| compound | symmetry | case | theory | remark | vacuum work function [eV] | expt. |
|---|---|---|---|---|---|---|
| (10$\bar{1}$1) elemental bismuth surface | R$\bar{3}$m | A7 structure, 18.7 Å slab, relaxed in the 1×1 cell, cut between atomic planes 2.01 Å apart | r2SCAN | may depend on the slab's thickness | 4.36 | Bi (rhombohedral, R-3m): work function = 4.34 eV |